Calculated properties

crystal & symmetry & functional & fully quasiharmonic direction-averaged coefficient of linear thermal expansion at 300 K (r²SCAN+U) [10⁻⁶/K] & percentage of the positive CTE contribution offset by negative-Grüneisen modes at 300 K (r2SCAN+U) [%] \\
\hline
Ti2VO4 & Cmmm & r2SCAN+U & 7.7 & 2 \\